First-principles data

We ran HSE06 on monoclinic Hf$_{4}$N$_{4}$SO [Cm] and found that its computed smallest direct gap is 4.313 eV.
When orthorhombic VWN$_{2}$ [Imm2] (uniaxial strain ε = -3% along [100]) is calculated with PET-MAD-S 1.6 (machine-learned potential), the volume is 9.2 Å³/atom.
We ran PBEsol on PtLiSi [F-43m] and found that its volume is 15.2 Å³/atom.
When rhombohedral PI$_{3}$ [R$\bar{3}$] is calculated with PBE+D3, the formation energy is -0.36 eV/atom. Measurements on PI3 (P63) find a formation enthalpy of -10.9 kcal/mol (298 K, relative to white phosphorus).
When trigonal CdZnTe$_{2}$ [P3m1] is calculated with r²SCAN, the electron effective mass is 0.11 m_e.
We ran SevenNet-l3i5 (machine-learned potential) on tetragonal Ti$_{2}$Ga$_{2}$SnGe [P4mm] (+1% strain along the [110] axis, no transverse cell relaxation) and found that its energy relative to the unstrained cell is 0.570 meV/atom and its uniaxial stress, positive in tension is 0.999 GPa.
When 2H-SiC [P63mc] is calculated with GW (G0W0 from LDA), the computed band gap is 3.22 eV. Experiment gives it a band gap of 3.2 eV (2H).
When orthorhombic SrAl$_{2}$HfO$_{6}$ [Imm2] (pressurized to 3 GPa) is calculated with GLLB-SC, the computed smallest direct gap is 6.920 eV.
We ran r²SCAN on PbSi5N8 [R-3m] (+3% biaxial strain in the (0001) plane) and found that its energy relative to the unstrained cell is 32.74 meV/atom and its mean in-plane stress, positive in tension is 17.64 GPa.
When monoclinic IrPd$_{3}$Si$_{4}$ [Pm] is calculated with PBE, the density of states within about 0.2 eV of the Fermi level is 0.238 states/eV per atom.
We ran PBE on tetragonal Sr$_{2}$GaTaO$_{6}$ [I4/m] ((001) plane strained biaxially by +1%) and found that its electron effective mass is 1.39 m_e.
When monoclinic InAlSe$_{2}$ [Cm] (+2% strain along the [100] axis, no transverse cell relaxation) is calculated with PBE+D3(BJ), the electron effective mass is 0.30 m_e.
When monoclinic Ge$_{2}$Bi$_{2}$Te$_{5}$ [Cm] is calculated with GLLB-SC, the computed smallest direct gap is 0.741 eV.
We ran WC on CaSn [Cmcm] (+2% uniaxial strain along [001]) and found that its volume is 29.8 Å³/atom.
When cubic TaW [Pm$\bar{3}$m] is calculated with LDA, the formation energy is -0.12 eV/atom.
When ordered Ba0.5Sr0.5HfO3 [P4/mmm, no. 123] (P4/mmm ordering, 67% unlike pairs) is calculated with HSE06@PBE, the computed band gap is 5.45 eV.